## the Si vacancy on Mo/Si-terminated C11b MoSi2(103), ideal cut
PBEsol + transition-state theory with r²SCAN vibrations results
remark: the same calculation in r2SCAN missed its lab check on pure metals' adatoms; this ideal face wouldn't be stable in equilibrium; may not be converged with the cell's size
log10 of the surface mass-transport diffusivity δD in cm³/s at 100 °C (across [010], stoichiometric crystal): -54.1
log10 of the surface mass-transport diffusivity δD in cm³/s at 300 °C (across [010], stoichiometric crystal): -38.3
log10 of the surface mass-transport diffusivity δD in cm³/s at 400 °C (across [010], stoichiometric crystal): -33.9